Crystal, Space group, Method, Remark, Maximum local magnetic moment [μ_B], Volume magnetization μ_0M [T], Absolute spin polarisation at the Fermi level [%], Energy advantage of parallel spin alignment over the best alternative arrangement [meV per magnetic atom]
Ba₂Sc₃Rh₉, P4/mmm, r²SCAN, the magnetic order is undecided, 0.16, 0.03, 7, 0.0
YbPt, Pm3̄m, r2SCAN+rVV10, -, 0.38, 0.11, 83, 4